Simulation summary

When Zr4GaN3 (Pm-3m, cubic) is calculated with DFT (LDA), the lowest optical phonon at the zone centre (negative if imaginary) is 125.0 cm⁻¹.

When diarsenic pentaselenide (As2Se5) (Fdd2, orthorhombic) is calculated with DFT-PBEsol, the lowest optical phonon at the zone centre (negative if imaginary) is 10.55 cm⁻¹, the mean electronic relative permittivity is 5.617 and the long-wavelength refractive index (mean over directions) is 2.370. Experimentally, As2Se5 (amorphous, glass) has a refractive index of 2.653 (at 5000 nm).

When silver aluminium oxide (AgAlO2) (P63/mmc, hexagonal) ((11-20) biaxial strain, ε = -1.5%) is calculated with r²SCAN+D3(BJ), the lowest optical phonon at the zone centre (negative if imaginary) is 30.54 cm⁻¹, the mean electronic relative permittivity is 5.316 and the long-wavelength refractive index (mean over directions) is 2.306.

When Sn2WS5Se (P3m1, trigonal) is calculated with rVV10, the lowest optical phonon at the zone centre (negative if imaginary) is 22.20 cm⁻¹.